Calculated properties

- film of Sr(001) on Al-terminated 312 MAX-structured Ti3AlC2(0001): r2SCAN+rVV10 work of separation 1.17 J/m^2, metal–substrate work of adhesion Wa (not exceeding 2σ_metal) 0.837 J/m^2, wetting angle 0 deg, equilibrium interfacial distance d0 2.70 Å
- cubic CeO2(110)/rhombohedral BiFeO3(11-20): r2SCAN+rVV10 work of separation 1.88 J/m^2, minimum distance across the interface d_min 2.19 Å, interface dipole potential -2.51 eV
- rhombohedral KLaO2(0001)/orthorhombic SrN6(001): r2SCAN+rVV10 work of separation 0.164 J/m^2, minimum distance across the interface d_min 3.01 Å, interface dipole potential -1.79 eV
- monoclinic CoGe(001)/cubic Cu(100), lattice match 4: r2SCAN+rVV10 work of separation 2.89 J/m^2, minimum distance across the interface d_min 2.30 Å, work function of CoGe minus that of Cu -0.370 eV
- cubic TaN(100)/hexagonal C(0001), lattice match 2: r2SCAN+rVV10 work of separation 0.631 J/m^2, minimum distance across the interface d_min 2.97 Å, work function of TaN minus that of C -1.19 eV
- cubic Cr3Si(100)/hexagonal Mg(0001), lattice match 3: r2SCAN+rVV10 work of separation 2.32 J/m^2, minimum distance across the interface d_min 2.59 Å, work function of Cr3Si minus that of Mg 0.975 eV
- rhombohedral NiS(02-21)/tetragonal ZnF2(110): r2SCAN+rVV10 (remark: this method failed a lab check: work of separation) work of separation 0.406 J/m^2
- cubic Au(111)/orthorhombic Ni2Si(100), lattice match 3: r2SCAN+rVV10 work of separation 2.61 J/m^2, minimum distance across the interface d_min 2.42 Å, work function of Au minus that of Ni2Si 0.842 eV
- cubic NaCl(100)/rhombohedral NaHoS2(10-14): r2SCAN+rVV10 work of separation 0.777 J/m^2, minimum distance across the interface d_min 2.75 Å, interface dipole potential -0.788 eV
- P4/nmm ThOTe(001) on R-3m AgInO2(01-12): r2SCAN+rVV10 work of separation 0.427 J/m^2, minimum distance across the interface d_min 2.83 Å, interface dipole potential -0.126 eV
- SiC(110) (F-43m)/tetragonal HfO2(100): r2SCAN+rVV10 work of separation 2.33 J/m^2, minimum distance across the interface d_min 1.66 Å, interface dipole potential 2.64 eV
- orthorhombic HfSi2(010)/W(110) (Im-3m), lattice match 3: r2SCAN+rVV10 work of separation 5.36 J/m^2, minimum distance across the interface d_min 2.43 Å, work function of HfSi2 minus that of W -0.599 eV